Computed values

Within r²SCAN+rVV10, Sc3SbTe2 in Immm is found to have a density of 5.62 g/cm3, a formation energy ΔEcp relative to the most competing phases of 42 meV/atom, a cohesive energy of 4.68 eV atom⁻¹ and a N(EF) of 0.62 per eV per atom. Within r2SCAN meta-GGA, Au2HfNa in P4/nmm is found to have a shear modulus μ of 19 GPa and an E of 47 GPa. The (111) surface of Rb2GdLuO4 in P2/m was studied in r²SCAN+rVV10, where its IP equals 3.57 eV. the GaNiCoFe(110) surface in F-43m was studied in r2SCAN meta-GGA, where its workfunction equals 4.89 eV. InTaS2 in P-6m2 was studied in r²SCAN+rVV10, where its enthalpy of formation equals -0.98 eV atom⁻¹. Within HSE06 hybrid DFT, Mn3PtO12H8 in P-1 is found to have a calculated minimum direct band gap of 2.32 eV and a calculated band gap in the presence of spin-orbit coupling of 2.26 eV. Within r2SCAN meta-GGA, GeSiB5 in P2_1/c is found to have a magnetic moment per atom of 0.00 μB/atom. FeTeS in Pmn21 was studied in r2SCAN meta-GGA, where its density equals 6.91 g/cm3 and its cohesive energy equals 3.49 eV atom⁻¹. A neutral S vacancy in BaLaCuThS5 in Fmmm (S-rich) was studied in r2SCAN meta-GGA, where its formation enthalpy equals 3.25 eV. Within r2SCAN meta-GGA, the Al2Nb2C(01-12) surface in P-3m1 is found to have an E_surf of 1.40 J/m2. Within r²SCAN+U+rVV10, the Ni2Mg5CaO8(001) surface in I4/mmm (against: Si) (remark: from the mean of two faces 0.6 eV apart) is found to have an IE (semilocal DFT) of 4.95 eV and an E_vac − E_CBM (semilocal DFT) of 1.34 eV. Fe2Sc2Br in P6_3/mmc was studied in r2SCAN meta-GGA, where its density equals 4.94 g/cm3, its cohesive energy equals 4.23 eV atom⁻¹ and its N(EF) equals 0.296 per eV per atom. Ru2RbO6 in Fd-3m was studied in r2SCAN meta-GGA, where its magnetic moment per atom equals 0.00 μB/atom. WRe2Ge in Fm-3m was studied in r2SCAN meta-GGA, where its density equals 17.65 g/cm3, its formation energy ΔEcp relative to the most competing phases equals 249 meV/atom, its cohesive energy equals 6.49 eV atom⁻¹ and its N(EF) equals 0.47 per eV per atom. Within r²SCAN+U, PbVO4 in C2/c (element: O) is found to have an E_f(V_O) at the surface of 2.67 eV. 1T-tantalum carbosulfide was studied in r2SCAN meta-GGA, where its density equals 8.75 g/cm3, its formation energy ΔEcp relative to the most competing phases equals 12 meV/atom, its cohesive energy equals 6.95 eV atom⁻¹ and its N(EF) equals 0.27 per eV per atom. PbPtLi in F-43m was studied in r²SCAN+rVV10, where its magnetic moment per atom equals 0.00 μB/atom. AgAl9P4Se8 in C2 was studied in r2SCAN meta-GGA, where its magnetic moment per atom equals 0.00 μB/atom. Ir2Ni29O32 in C2/m was studied in r²SCAN+U, where its enthalpy of formation equals -1.15 eV atom⁻¹. SnPbHf5B8 in P3m1 was studied in r2SCAN meta-GGA, where its density equals 11.37 g/cm3, its formation energy ΔEcp relative to the most competing phases equals 60 meV/atom, its cohesive energy equals 6.68 eV atom⁻¹ and its N(EF) equals 0.18 per eV per atom. The (010) surface of Ba3VSe5 in Pnma (slab: large) was studied in the study of adsorption in HSE06 (starting from r²SCAN+rVV10's structures), where its Ead of H using HSE06 equals -0.30 eV. aluminium phosphide in P6_3cm was studied in DD-RSH-CAM, where its offset of the lowest direct gap above the band gap calculated with DD-RSH-CAM equals 0.00 eV. Ba3PdNb2O9 in P-3m1 was studied in r2SCAN meta-GGA, where its maximum on-site magnetic moment equals 1.30 Bohr magnetons, its magnetic polarization J equals 0.00 T and its FM stabilisation energy against the most favourable competing order equals -14 meV per magnetic atom. Au2Ti4N3 in P-3m1 was studied in r2SCAN meta-GGA, where its density equals 9.56 g/cm3, its formation energy ΔEcp relative to the most competing phases equals 32 meV/atom and its N(EF) equals 0.56 per eV per atom.